First-principles data

amorphous InGaZnO4 (cooled at 3 K/ps), Ga atom (bonded to 4 O; 3.33 Å from the defect) at interstitial H (charge -1; as a hydroxyl; nearest metals Ga at 2.4 Å, In at 2.5 Å, In at 2.8 Å, In at 3.2 Å and Zn at 3.3 Å)
functional: DFT (r2SCAN)
remark: not checked against measurements; a learned potential made the glass; it may ionize in a larger cell; metals trap two of the electrons, and in HSE06 such forms are almost never as stable as charge +1; includes a lasting rearrangement of the glass; without the cell's charged background, about 0.2 eV higher per unit of positive charge; with the core hole its sign may differ
initial-state Ga 1s binding-energy shift (relative to its element's mean in the defect-free film): -0.29 eV
initial-state Ga 1s binding-energy shift (relative to the same atom without the defect): 0.11 eV